Calculated properties

## Rh3Pd2 in R-3m
r2SCAN results
volume: 14.2 Å^3/atom

## NaAlSiO4 in I-4, I-4-type order, 33% pairs of dissimilar atoms
HSE06 results
energy per atom referenced to the I-4-ordered phase with 100% unlike pairs: 92.77 meV atom⁻¹

## C7H8O2Te in P-1, at 4 GPa
rVV10 results
remark: doubtful: two programs disagree under rVV10
direction-averaged hole mass m_h (harmonic mean): 1.619 m_e

## Al3B4P5As2 in Imm2
r2SCAN results
lattice parameter a: 3.490 Å
b-axis length: 3.500 Å
c-axis length: 36.07 Å
D_calc: 3.233 g cm⁻³
mean NN distance: 2.150 Å
distance from aluminum to the closest atom in its first coordination shell: 2.291 Å

## NiCo6Al in P4/mmm
r2SCAN results
volume: 11.1 Å^3/atom

## WOBr4 (tungsten oxytetrabromide) in I4
rev-vdW-DF2 results
theoretical lowest direct bandgap: 0.984 eV

## K2NbVS4 in P-6m2
r2SCAN0 results
theoretical VBM–CBM gap: 1.23 eV

## Mn3GaVSe8 in R3m, (0001) in-plane biaxial strain of -1%
PBEsol+DMFT results
largest paramagnetic-state d-shell local moment at long times: 2.220 Bohr magnetons
largest instantaneous d-shell moment m_inst: 2.709 Bohr magnetons